Calculated properties

According to DFT-PBEsol, a substitutional Sb impurity at the Ti site (Sb(Ti)) in ilmenite-type TiZnO3 (R-3, #148) (substituted fraction x = 1/8) has a net spin moment of the cell of 0.926 μB and a largest spin moment on one atom of 0.086 μB.
According to DFT-PBEsol, a neutral vacancy on the Si sublattice (V(Si)) in ScYSi2O7 (C2, #5) (supercell size: 33 atoms) has a net spin moment of the cell of 2 μB and a largest spin moment on one atom of 0.388 μB.
At the PBE+D3 level, a substitutional Hg impurity at the Al site (Hg(Al)) in AlB2P3 (Cmc21, #36) (substituted fraction x = 1/12) (remark: doubtful) shows a net spin moment of the cell of 0.000 μB and a largest spin moment on one atom of 0.000 μB.
At the DFT-PBEsol level, a neutral vacancy on the N sublattice (V(N)) (site 7 of 16) in ordered Si2.25Ge0.75N4 (P1, #1) (supercell size: 28 atoms) shows a net spin moment of the cell of 1 μB and a largest spin moment on one atom of 0.157 μB.
At the DFT-PBE level, a substitutional Pb impurity at the Sc site (Pb(Sc)) in ordered Sc0.5In0.5N (R-3m, #166) (substituted fraction x = 1/7) (remark: doubtful: the moment doesn't fit the electron count, so bands are partly filled on this k-mesh) shows a net spin moment of the cell of 0.866 μB and a largest spin moment on one atom of 0.114 μB.
According to DFT-r2SCAN, a neutral vacancy on the O sublattice (V(O)) in Al2CoO4 spinel (supercell size: 56 atoms) has a net spin moment of the cell of 0.000 μB and a largest spin moment on one atom of 2.434 μB.
According to DFT-PBE, a substitutional In impurity at the Pb site (In(Pb)) (4-fold site) in orthorhombic HfPbO3 (Pbam, #55) (substituted fraction x = 1/8) (remark: doubtful) has a net spin moment of the cell of 0.999 μB.
According to DFT (LDA), the neutral N self-interstitial (N(i)) in Al2GaIn3N6 (P1, #1) (supercell size: 24 atoms) (remark: doubtful: the moment doesn't fit the electron count, so bands are partly filled on this k-mesh) has a net spin moment of the cell of 0.887 μB and a largest spin moment on one atom of 0.437 μB.
At the PBE+D3(BJ) level, a neutral W vacancy in MoWSe4 (P-6m2) (24-atom cell) (remark: doubtful: the moment doesn't fit the electron count, so bands are partly filled on this k-mesh) shows a net spin moment of the cell of 0.750 μB and a largest spin moment on one atom of 0.097 μB.
At the DFT (LDA) level, Sb substituting for Se (site 1 of 2) in Mo2SSe2Te (P-3m1) (1 in 12) (remark: doubtful) shows a net spin moment of the cell of 0.000 μB and a largest spin moment on one atom of 0.000 μB.
According to DFT-PBEsol, a substitutional Al impurity at the Si site (Al(Si)) (site 2 of 2) in GeSi2N4 (Cc, #9) (substituted fraction x = 1/8) has a net spin moment of the cell of 0.999 μB and a largest spin moment on one atom of 0.084 μB.
At the DFT-PBE level, a neutral vacancy on the As sublattice (V(As)) (site 2 of 3) in ordered InP0.25As0.75 (P3m1, #156) (supercell size: 32 atoms) (remark: doubtful) shows a net spin moment of the cell of 0.274 μB and a largest spin moment on one atom of 0.022 μB.
At the DFT (LDA) level, a neutral vacancy on the Bi sublattice (V(Bi)) in Al2BiScO6 (R3, #146) (supercell size: 40 atoms) (remark: doubtful) shows a net spin moment of the cell of 0.000 μB and a largest spin moment on one atom of 0.000 μB.
At the DFT (LDA) level, a neutral vacancy on the N sublattice (V(N)) in Ca2NI (R-3m, #166) (supercell size: 28 atoms) (remark: doubtful) shows a net spin moment of the cell of 0.000 μB and a largest spin moment on one atom of 0.000 μB.
According to PBEsol+U, a neutral vacancy on the F sublattice (V(F)) (site 2 of 2) in MnLi2F6 (P42/mnm, #136) (supercell size: 36 atoms) has a net spin moment of the cell of 13 μB and a largest spin moment on one atom of 3.754 μB.
According to r2SCAN+rVV10, a neutral Cu interstitial in Cr2O3 (R-3c) (40-atom cell) (remark: doubtful) has a net spin moment of the cell of 0.003 μB and a largest spin moment on one atom of 2.795 μB.